Computed values

crystal	space group	theory	magnetic moment [μB/atom]
BaZnBe2O4	#190	r2SCAN meta-GGA	0.0
AgAl4	P63/mmc	r2SCAN+rVV10	0.0
Y2Te5O13	#2	r2SCAN+rVV10	0.0
Na2TiSe2S	#44	r2SCAN+rVV10	0.0
KNa4Cl5	#87	r2SCAN+rVV10	0.0
RhF3	#167	r2SCAN meta-GGA	0.0
Li4UO5	#87	r2SCAN+rVV10	0.0
PtHf2Se4S2	C2/m	r2SCAN+D4	0.0